With HISS, we obtain for Ga substituting for Cr in CrCu3Se4 (P-43m) (1 in 4) a total spin moment m_s of the cell of 1.009 μ_B and a largest local spin magnetic moment μ_spin of 2.737 μ_B. With r2SCAN+D3(BJ)-ATM, we obtain for a neutral vacancy on the yttrium sublattice (14-fold site) in yttrium(II) oxide (R-3m) (28-atom supercell) a total spin moment m_s of the cell of 1 μ_B and a largest local spin magnetic moment μ_spin of 0.027 μ_B. With rVV10, we obtain for a 2D slab of copper aluminium ditelluride (Pm) (N = 3 layers) an ionization potential of 4.57 eV. With DFT-HSE06, we obtain for a neutral vacancy on the hafnium sublattice in HfTi2C3 (hafnium titanium carbide) (I4/mmm) (relative to the pure elements, supercell of 30 atoms) (remark: doubtful: it includes the strain energy of another functional's geometry) an E_form of 10.30 eV.